formula & symmetry & case & functional & remark & result \\
\hline
MoS$_{8}$Sn$_{2}$V & P3m1, No. 156 & S-site Br (site 2 of 8), 1 of 32 replaced & HSE06+D3(BJ) & doubtful: the average over energy may be far from the value at the Fermi level itself, and can even change the other way & spin polarization ratio near the Fermi energy 30.54 % \\
full-Heusler AuBa$_{2}$Sb & - & (110)-oriented surface, 5.7 Å thick layer & DFT (PBEsol) & - & IP 2.87 eV \\